Calculated properties

When the (11-20) facet of ZnHg2CdS4 [No. 156] (film 10.1 angstroms in thickness) is calculated with r2SCAN, the conduction band minimum below the vacuum level is 4.51 eV.